DFT results

Within LAK on r2SCAN geometries, an H atom (neighbours Zn at 1.77 Å (which has 3 O), Zn at 1.78 Å (5 O), Zn at 1.80 Å (5 O); nearest O at 2.40 and 2.46 Å) at interstitial H (charge 0; as H on metal; nearest metals Zn at 1.8 Å, Zn at 1.8 Å, Zn at 1.8 Å, In at 2.9 Å and Zn at 3.3 Å) in amorphous mixed oxide of indium, gallium and zinc in the atomic proportions 5:1:6 (remark: a learned potential made the glass; the structure isn't a minimum in HSE06; this form is never the stable one in HSE06) is found to have an atomic s spin population ρs in the PAW sphere of 0.105 electrons. Within HSE06 on r2SCAN geometries, a Zn atom (neighbours O at 1.95, 1.96, 1.96 and 2.13 Å; nearest metal Ga at 2.88 Å; 3.63 Å from the defect) at an O vacancy (charge +1; the missing O was bonded to 1 In, 2 Ga and 1 Zn; nearest metals Ga at 1.7 Å, Zn at 1.9 Å, In at 2.5 Å, Ga at 2.7 Å and Ga at 3.0 Å) in amorphous mixed oxide of indium, gallium and zinc in the atomic proportions 1:3:6 (remark: a learned potential made the glass; it may ionize in a larger cell; this form is never the stable one in HSE06) is found to have an atomic s spin population ρs in the PAW sphere of 0.007 electrons, a spin-up minus spin-down p occupancy of the atom's PAW sphere of 0.003 electrons and a local d spin magnetization in the PAW sphere of 0.000 electrons. Within HSE06 on r2SCAN geometries, a Ga atom (neighbours O at 1.83, 1.84, 1.85 and 1.85 Å; nearest metal Ga at 2.85 Å; 4.64 Å from the defect) at an O vacancy (charge +1; the missing O was bonded to 3 Ga; nearest metals Ga at 1.7 Å, Ga at 1.8 Å, Ga at 2.3 Å, Ga at 2.7 Å and Ga at 3.4 Å) in amorphous indium-gallium oxide (1:5 In:Ga) (remark: a learned potential made the glass; the structure isn't a minimum in HSE06; this form is never the stable one in HSE06) is found to have an atomic s spin population ρs in the PAW sphere of 0.002 electrons, a spin-up minus spin-down p occupancy of the atom's PAW sphere of 0.003 electrons and a local d spin magnetization in the PAW sphere of 0.000 electrons. Within LAK on r2SCAN geometries, an In atom (neighbours O at 2.10, 2.11, 2.18, 2.21 and 2.32 Å; nearest metal In at 3.09 Å; 2.02 Å from the defect) at an O vacancy (charge +1; the missing O was bonded to 2 In and 1 Ga; nearest metals Ga at 1.7 Å, In at 2.0 Å, In at 2.1 Å, In at 3.1 Å and Ga at 3.2 Å) in amorphous mixed oxide of indium, gallium and zinc in the atomic proportions 4:2:3 (remark: a learned potential made the glass; this form is never the stable one in HSE06) is found to have an atomic s spin population ρs in the PAW sphere of 0.019 electrons, a spin-up minus spin-down p occupancy of the atom's PAW sphere of 0.026 electrons and a local d spin magnetization in the PAW sphere of 0.010 electrons. Within r2SCAN, a Zn atom (neighbours O at 1.91, 1.96, 2.01 and 2.17 Å; nearest metal Zn at 2.94 Å; 3.06 Å from the defect) at interstitial H (charge 0; as H on metal; nearest metals Zn at 1.7 Å, Zn at 1.8 Å, Zn at 3.1 Å, Zn at 3.3 Å and Ga at 3.3 Å) in amorphous Ga-Zn oxide (Ga:Zn = 1:5) (remark: a learned potential made the glass; the structure isn't a minimum in HSE06; this form is never the stable one in HSE06) is found to have an atomic s spin population ρs in the PAW sphere of -0.001 electrons, a spin-up minus spin-down p occupancy of the atom's PAW sphere of -0.001 electrons and a local d spin magnetization in the PAW sphere of 0.005 electrons. An O atom (neighbours In at 2.13 Å (which has 5 O), In at 2.14 Å (6 O), In at 2.18 Å (4 O), Zn at 2.23 Å (4 O); 2.82 Å from the defect) at an O vacancy (charge +1; the missing O was bonded to 3 In and 1 Zn; nearest metals In at 2.1 Å, In at 2.5 Å, Zn at 2.6 Å, In at 2.9 Å and Zn at 3.4 Å) in amorphous indium-zinc oxide (1:1 In:Zn) was studied in HSE06 on r2SCAN geometries (remark: a learned potential made the glass; it may ionize in a larger cell; this form is never the stable one in HSE06), where its atomic s spin population ρs in the PAW sphere equals 0.008 electrons and its spin-up minus spin-down p occupancy of the atom's PAW sphere equals 0.054 electrons. An H atom (neighbours Zn at 1.76 Å (which has 4 O); nearest O at 2.40 and 2.43 Å) with the most spin in its sphere at interstitial H (charge 0; as H on metal; nearest metals Zn at 1.8 Å, Zn at 2.4 Å, Ga at 2.4 Å, In at 2.5 Å and In at 2.9 Å) in amorphous InGaZnO4 was studied in LAK on r2SCAN geometries (remark: a learned potential made the glass; this form is never the stable one in HSE06), where its atomic s spin population ρs in the PAW sphere equals 0.237 electrons. Within HSE06 on r2SCAN geometries, an H atom (neighbours Ga at 1.66 Å (which has 3 O), Zn at 1.83 Å (3 O), In at 2.20 Å (5 O); nearest O at 2.65 and 2.66 Å) at an O vacancy holding one H (charge 0; as H on metal; the missing O was bonded to 1 In, 1 Ga and 2 Zn; nearest metals Zn at 1.9 Å, Ga at 2.0 Å, In at 2.1 Å, Zn at 2.3 Å and Zn at 3.4 Å) in amorphous In-Ga-Zn oxide (In:Ga:Zn = 1:1:2) (remark: a learned potential made the glass; it may ionize in a larger cell; this form is never the stable one in HSE06) is found to have an atomic s spin population ρs in the PAW sphere of 0.001 electrons.